First-principles data

## gas-phase dissociative electron attachment e⁻ + SbCl2(SMe) → SbCl2 + SMe⁻
B2GP-PLYP-D3(BJ)//ωB97X-D3(BJ) results
remark: not checked against measurements
thermodynamic threshold energy at 0 K: 0.81 eV

## electron-induced loss of a singly charged chlorine cation from gas-phase MoCl2 leaving neutral MoCl and 2 free electrons
CCSD(T)//ωB97X-D3(BJ) results
remark: not checked against measurements
thermodynamic threshold energy at 0 K: 16.82 eV